Calculated properties

Crystal, Space group, experiment, Method, Result
Ni2CoV3, No. 123, -, r²SCAN, nearest-neighbour V–Co distance 2.51 Å; nearest-neighbour Ni–Ni distance 2.53 Å; nearest-neighbour V–V distance 2.53 Å
CaMn2Cm2Ti2O12, No. 1, -, r2SCAN+U, net magnetisation 0.00 μB per formula unit
BiMg2InO6, R3, -, r²SCAN, convex hull distance ΔE_hull 0.0 meV atom⁻¹; E_coh 4.51 eV/atom; ρ_calc 6.61 g/cm³; heat of formation with spin-orbit effects included -1.947 eV/atom
ZrS2, No. 227, "ZrS2 (hexagonal, P-3m1): formation enthalpy -577.4 kJ/mol, or -1.995 eV/atom (298 K)", r²SCAN, heat of formation -1.8 eV/atom
FrMg4P3, P4/mmm, -, r2SCAN+rVV10, electric field gradient (EFG) Vzz at francium nuclei -4.43 ×10²¹ V/m²; asymmetry parameter of the electric field gradient at Fr 0.00; electric field gradient (EFG) Vzz at magnesium nuclei -2.37 ×10²¹ V/m²; asymmetry parameter of the electric field gradient at Mg 0.22; Mg NQCC (absolute value) 11.4 MHz; highest NQR transition frequency for Mg 3.39 MHz
TmNiGa4, Cmcm, -, r²SCAN, g(EF) 0.28 per eV per atom
CoP4O11, P-1, -, r2SCAN+U, average net Bader charge per Co atom 1.55 e; average net Bader charge per P atom 3.88 e; average net Bader charge per O atom -1.55 e
PuZn2, Fd-3m, -, r²SCAN, Pu 6d contribution to N(EF) in states per eV per Pu atom 0.59; Pu 5f contribution to N(EF) in states per eV per Pu atom 1.17; Zn 3d contribution to N(EF) in states per eV per Zn atom 0.011